## interstitial H close to the interfaces between SiO2 and both polar basal faces of 4H-SiC (model 3), 1.4 Å into the amorphous SiO2 from interface 1, the Si face, (0001), of 4H-SiC against SiO2, bonded to 1 C at charge +1, bonded to 1 C at charge -1
DFT-HSE06 results
remark: one site in one model; its rebonding leaves an atom further out short of a bond
net spin moment (charge state 0): 1 μB
length of the H atom's shortest bond, to C (charge state 0): 1.079 Å
intrinsic atomic orbital (IAO) charge of the H atom (charge state 0): 0.20 e
largest Hirshfeld spin of one atom, on Si (charge state 0): 0.55 μB

## near-interface O vacancy with added SH, for a-SiO2 on a-InGaZnO4, 1.3 Å into the amorphous InGaZnO4 from interface 1
DFT-HSE06 results
remark: one site in one model; the passivant doesn't stay bonded at the defect
net spin moment (charge state +2): 1 μB
largest Hirshfeld spin of one atom, on S (charge state +2): 0.72 μB